With DD-PBE0 on HSE06 geometries, we obtain for a Ta_Si center in c-Si (charge -1, spin 1, about Td symmetry, nucleus: Si with 4 Si at 2.36 Å, 6.67 Å from the atom with the most spin, mean of 12 alike) (remark: the isotropic part lacks core polarization) an isotropic ²⁹Si hyperfine coupling a of -1.98 MHz and an axial ²⁹Si hyperfine coupling b (A∥ = a + 2b) of -0.05 MHz.

Calculations on Zn on Si's site in 4H-SiC in P63mc (4H polytype, charge +1, spin 3/2, on the hexagonal site of Si, about C3v symmetry, nucleus: Si with 4 C at 1.87 to 1.89 Å, 1.87 Å from the atom with the most spin, mean of 6 alike) with hybrid DFT (HSE06) (remark: the isotropic part lacks core polarization) yield an isotropic ²⁹Si hyperfine coupling a of 8.41 MHz and an axial ²⁹Si hyperfine coupling b (A∥ = a + 2b) of -0.58 MHz.